Simulation summary

We ran LAK on r2SCAN geometries on the O atom (of those within 4 Å) whose 1s level changes most at interstitial H (charge -1) in amorphous In-Ga-Zn-O (In:Ga:Zn = 3:1:1) (remark: such values missed their lab check; a learned potential made the glass; some sites aren't minima in HSE06; some sites include a lasting rearrangement of the glass; most sites probably have a lower form) and found that its average absolute ¹⁷O quadrupole coupling constant C_Q for the 3 sites where O is bonded to 3 In and 1 Zn is 3.49 MHz, its size of the quadrupole coupling C_Q of ¹⁷O, mean over the 5 sites where it's bonded to 4 In is 2.46 MHz, its average absolute ¹⁷O quadrupole coupling constant C_Q for the 3 sites where O is bonded to 1 In and 2 Ga is 4.23 MHz and its magnitude of the ¹⁷O quadrupole coupling constant C_Q (e²qQ/h), mean of 3 sites bonded to 1 In, 1 Ga and 1 Zn is 4.22 MHz.